β-SiC, Ta_{i}, each chemical potential set to the energy per atom of the pure element by rev-vdW-DF2 with HSE06 band edges (remark: a lower state may be missing; not checked against measurements) -> E_form (E_F at midgap) 9.30 eV, ground-state defect charge for E_F − E_V = E_g/2 2 e
Si(111), with one H on each top Si atom, etch step (*Si)SiHF2 → *SiH + SiF2(g) (SiF2 leaving), 1.15 nm² cell by r2SCAN+rVV10 (remark: this method missed its lab check on desorption) -> ΔE_r for forming the separated products 1.85 eV, energy of the desorbed gaseous product relative to its adsorbed state 0.29 eV
H-covered Si(001)-2×1, with its top two layers of Ge, reaction H* + H* → H2(g) (recombinative desorption) at the two atoms of one dimer (Ge-H and Ge-H), lateral cell area of 2.36 nm² by transition-state theory on HSE06-D3(BJ)//r2SCAN+rVV10 with a ωB97M-V cluster correction (remark: r2SCAN+rVV10 missed its lab check on barriers; a higher saddle may lie on the way; a lower path may exist; other bonds change too; the surface rearranged as it relaxed) -> log10 of k in 1/s for the activated step at a temperature of 400 °C -4.7, log10 of k in 1/s for the activated step at a temperature of 600 °C -0.5, log10 of k in 1/s for the activated step at a temperature of 800 °C 2.2, log10 of k in 1/s for the activated step at a temperature of 1000 °C 4.0
GaSb, H_{Sb}, charge state -2, H relaxed off-center, resembling an interstitial–vacancy pair by GGA-PBEsol (remark: from a small supercell, whose images affect the defect strongly; the host's gap nearly or wholly closes in this functional; rough, as an atom is too loosely held to be harmonic) -> on-site IFC of H (softest axis) 0.7 eV/Å², middle eigenvalue of the on-site force-constant matrix of H 1.5 eV/Å², largest eigenvalue of the on-site force-constant matrix of H 9.5 eV/Å²
gas-phase reaction ZnI2 + NH3 → ZnI(NH2) + HI by ωB97M(2)//PBE0-D3(BJ) (remark: not checked against measurements) -> reaction enthalpy at 298 K 130.6 kJ mol⁻¹
amorphous InGaZnO4 of low density (5.24 g/cm³), In atom (neighbours O at 2.12, 2.13, 2.14, 2.17 and 2.20 Å; nearest metal In at 3.23 Å; 3.73 Å from the defect) at an O vacancy (charge +1; the missing O was bonded to 2 Ga and 1 Zn; nearest metals Ga at 1.8 Å, Zn at 2.1 Å, Ga at 2.5 Å, In at 3.4 Å and In at 3.7 Å) by r2SCAN meta-GGA (remark: not checked against measurements; a learned potential made the glass; this method's Ga and In couplings were 30 to 70% too small in two measured radicals; the isotropic part lacks core polarization; this form is never the stable one in HSE06) -> isotropic hyperfine interaction with the indium-115 nucleus 48.4 MHz, ¹¹⁵In HFCC (smallest-magnitude principal component) 46.8 MHz, principal value of A(¹¹⁵In) with the second-largest magnitude 47.6 MHz, ¹¹⁵In hyperfine interaction along the principal axis of strongest coupling 50.8 MHz
bare (0001)-oriented ruthenium surface, surface Ru atom (bonded to 9 Ru, and to 2 C of the adsorbate; level with the adsorbate-free surface's top heavy atom; one of 2 alike) beside the adsorbed product of the step aniline → NHPh* + H* (aniline dissociates at a bond to H), adsorption density 0.99 nm⁻² by r2SCAN on r2SCAN+rVV10 geometries (remark: the product may have lower forms) -> ground-state Bader charge of Ru 0.09 e, q_Bader(Ru) with the core hole (hole charge included) -0.21 e
monoclinic Pt5P2 in C2/c, r2SCAN-relaxed structure, b < c < a by r2SCAN meta-GGA -> mean Fermi velocity v_F 4.67 ×10⁵ m/s
amorphous HfAl2O5, reaction Al-O + H2O → Al-OH + H-O of one molecule with one Al-O bond, at one 1.77 Å bond picked as typical, with the attacked Al bonded to 4 O, and the leaving O to 2 Al and 1 Hf at angles of 113° and 142° to the bond by PBE0-D3(BJ) on r2SCAN+rVV10 geometries (remark: barely checked against measurements; a learned potential made the glass; other bonds change too; probably about 0.2 eV too low, to judge by coupled cluster on molecules; the search is unsure in glasses with a metal; includes the molecule's move from another atom, where it may react more easily; the attacked bond doesn't fully break; a higher saddle may lie on the way) -> ΔE‡ relative to the molecule's lowest minimum beside the bond 0.87 eV
Ga in place of one Si atom in the top plane of the Ru/Si-terminated CsCl-type RuSi(110) surface by rev-vdW-DF2 -> height h of Ga above the top atoms of the bare surface 0.37 Å, Ga offset from the lattice site 0.37 Å, r(Ga–nearest Ru) 2.64 Å, r(Ga–nearest Si) 2.91 Å, atoms-in-molecules (AIM) charge of gallium 0.35 e, maximum host-atom displacement 0.06 Å
α-cristobalite SiO2(101) with 4.9 Q³ silanols/nm², surface O atom (bonded to H and Si, and to Sn of the adsorbate; 0.1 Å above the adsorbate-free surface's top heavy atom) beside intact adsorbed Sn(OMe)4, adsorption density 0.61 nm⁻² by r2SCAN ΔSCF on r2SCAN+rVV10 geometries (remark: its lab check passed, but had no case like this) -> O 1s XPS peak position on a binding-energy scale zeroed at the adsorbate-free surface's vacuum level and calibrated with one measured line 539.50 eV, XPS chemical shift of O 1s from the substrate component 1.52 eV, O 1s XPS shift due to initial-state effects, measured from the substrate's own peak 1.36 eV, O 1s final-state shift vs. the substrate line 0.16 eV
gas-phase dissociative electron attachment e⁻ + Si(vinyl)F → Si(vinyl) + F⁻ by CCSD(T)//ωB97X-D3(BJ) (remark: not checked against measurements) -> thermodynamic energy threshold E_thr at 0 K 2.95 eV
amorphous In-Ga-Zn oxide (In:Ga:Zn = 2:2:1), Zn atom (bonded to 4 O at 1.88 to 2.01 Å), defect-free, quenched sample 6 by r2SCAN with semicore states (remark: such values missed their lab check; a learned potential made the glass) -> electric quadrupole interaction constant C_Q(⁶⁷Zn) 14.2 MHz
aqueous cleavage of the Si-Si bond of Si(OSiH3)(SiH3)(OH)-SiH3 (a cluster model of silicon with oxygen) by water, +3 explicit H2O, pure H2O, associative, not the lowest path found by r2SCAN-D4/SMD//B3LYP-D4 (remark: this method missed its lab check) -> largest free energy barrier at 25 °C measured from the reactants or any preceding minimum 84.1 kJ mol⁻¹
gas-phase reaction MoCl4 + H2 → MoHCl3 + HCl by ωB97M(2)//PBE0-D3(BJ) (remark: not checked against measurements; oxidative addition wasn't searched) -> ΔH‡ (298 K), one step, relative to separated reactants 131.1 kJ mol⁻¹
titanium in place of an tungsten atom in amorphous W36Si14N50, averaged over sites by RPBE on r2SCAN geometries (remark: not checked against measurements; a learned potential made the glass) -> substitution energy with bulk Ti and bulk W as reference states -2.28 eV